At the r2SCAN+rVV10 level, HNMe2 adsorbed on Ge(100)-(2×1), with one SH and one H on each dimer, and every SH on the same side of the row (associative (non-dissociative) adsorption at 0.78 nm⁻²) (remark: at best metastable, as a reacted form is lower in r2SCAN+rVV10) shows a net QTAIM charge of the adsorbate of 0.00 e and a vacuum level shift ΔE_vac due to adsorption of -0.19 eV.
At the rev-vdW-DF2 level, IrF₆ on IrSi(011) (axes b < a < c), Si termination, precovered with 19.1 Ir per nm² (simulation cell of 1.57 nm² in the surface plane) shows a net atoms-in-molecules (AIM) charge of the adsorbate of -1.46 e, a ΔΦ (after minus before adsorption) of 1.01 eV and a highest harmonic vibrational frequency of the adsorbate of 618 cm⁻¹.
At the r2SCAN+rVV10 level, ZnEt2 adsorbed on fluorinated MgO(111), with 13.1 bridging F per nm² (coverage 1.09 per nm², intact) shows a net QTAIM charge of the adsorbate of 0.02 e and a vacuum level shift ΔE_vac due to adsorption of 0.01 eV.
At the rev-vdW-DF2 level, CH2NH2 adsorbed on Al/Ru-terminated RuAl(110) shows a net atoms-in-molecules (AIM) charge of the adsorbate of -0.11 e, a work function change upon adsorption at one adsorbate per 1.01 nm² of -0.76 eV and a highest harmonic vibrational frequency of the adsorbate of 3438 cm⁻¹.
According to rev-vdW-DF2, IrF₆(ads) on (Al,Ir)-terminated IrAl(110) with preadsorbed Al (3.9 nm⁻²) (simulation cell of 1.02 nm² in the surface plane) (remark: an adsorbed state may be short-lived; it may split as it lands) has a net atoms-in-molecules (AIM) charge of the adsorbate of -2.78 e, a ΔΦ (after minus before adsorption) of 1.77 eV and a highest harmonic vibrational frequency of the adsorbate of 619 cm⁻¹.
According to rev-vdW-DF2, C2H5 adsorbed on Mo(110) precovered with 10.7 CO per nm² (1.12 nm² cell) has a net atoms-in-molecules (AIM) charge of the adsorbate of -0.31 e, a ΔΦ (after minus before adsorption) of -0.19 eV and a highest harmonic vibrational frequency of the adsorbate of 3060 cm⁻¹.
According to rev-vdW-DF2, AlH(CH3)2 adsorbed on Al-terminated γ-TiAl(110) precovered with 10.2 CH3 per nm² (1.37 nm² cell) (remark: the surface itself rearranges; an adsorbed state may be short-lived; it may split as it lands; the layer has a lower arrangement that the search missed; may include a further rebuilding of the surface) has a net atoms-in-molecules (AIM) charge of the adsorbate of -0.01 e, a ΔΦ (after minus before adsorption) of 0.30 eV and a highest harmonic vibrational frequency of the adsorbate of 3013 cm⁻¹.
According to r2SCAN+rVV10, CO on wurtzite ZnO(0001) fluorinated with 5.6 nm⁻² bridging F (associative (non-dissociative) adsorption at 0.92 nm⁻²) (remark: the slab has an unscreened polarization field) has a net QTAIM charge of the adsorbate of 0.06 e and a vacuum level shift ΔE_vac due to adsorption of -0.20 eV.
According to r2SCAN+rVV10, CoCp2 adsorbed on fluorinated monoclinic ZrO2(-111), with 18.0 F per nm² (associative (non-dissociative) adsorption at 0.75 nm⁻²) (remark: the gap nearly closes, so it's sensitive to the cell and method; the surface is metastable, as it has a lower form; a bond of the surface opens) has a net QTAIM charge of the adsorbate of 0.97 e, a vacuum level shift ΔE_vac due to adsorption of -2.72 eV and a magnitude of the net Hirshfeld spin moment on the adsorbate of 0.00 Bohr magnetons.
According to r2SCAN+rVV10, XeF2 adsorbed on bare rutile TiO2(110) (coverage 0.87 per nm², intact) (remark: at best metastable, as a reacted form is lower in r2SCAN+rVV10) has a net QTAIM charge of the adsorbate of 0.04 e and a vacuum level shift ΔE_vac due to adsorption of -0.55 eV.
At the rev-vdW-DF2 level, Ni(cyclo[CCHCHCHCH])(NO) adsorbed on Al-terminated Ni2Al3(10-11) (remark: some starts fell apart, so it may be short-lived) shows a net atoms-in-molecules (AIM) charge of the adsorbate of -3.47 e, a work function change upon adsorption at one adsorbate per 1.21 nm² of 0.21 eV and a highest harmonic vibrational frequency of the adsorbate of 3148 cm⁻¹.
According to rev-vdW-DF2, Rh(CH2CHCH2)(CO)2 adsorbed on Rh(111) precovered with 7.9 CO per nm² (1.01 nm² cell) has a net atoms-in-molecules (AIM) charge of the adsorbate of 0.33 e, a ΔΦ (after minus before adsorption) of -1.33 eV and a highest harmonic vibrational frequency of the adsorbate of 3165 cm⁻¹.
According to r2SCAN+rVV10, F₂ at the mono-Cl-terminated Si(111) surface, one Cl per topmost Si (associative (non-dissociative) adsorption at 0.87 nm⁻²) (remark: at best metastable, as a reacted form is lower in r2SCAN+rVV10) has a net QTAIM charge of the adsorbate of -0.03 e and a vacuum level shift ΔE_vac due to adsorption of 0.06 eV.
According to rev-vdW-DF2, atomic H on Al–Ni-terminated NiAl(110) in the presence of 12.8 preadsorbed H per nm² (simulation cell of 0.94 nm² in the surface plane) has a net atoms-in-molecules (AIM) charge of the adsorbate of -0.57 e, a ΔΦ (after minus before adsorption) of 0.01 eV and a highest harmonic vibrational frequency of the adsorbate of 1438 cm⁻¹.
According to rev-vdW-DF2, SiH₂CH₃/Si-terminated Mo₃Si(110) with an Cl precoverage of 8.9 nm⁻² (simulation cell of 1.35 nm² in the surface plane) (remark: the layer rearranges into a higher form than its reference, and a lower one may exist) has a net atoms-in-molecules (AIM) charge of the adsorbate of 0.22 e, a ΔΦ (after minus before adsorption) of -0.39 eV and a highest harmonic vibrational frequency of the adsorbate of 3097 cm⁻¹.
According to r2SCAN+rVV10, HCOOH on freestanding 1L-WS₂ (associative (non-dissociative) adsorption at 0.72 nm⁻²) has a net QTAIM charge of the adsorbate of -0.02 e and a vacuum level shift ΔE_vac due to adsorption of -0.04 eV.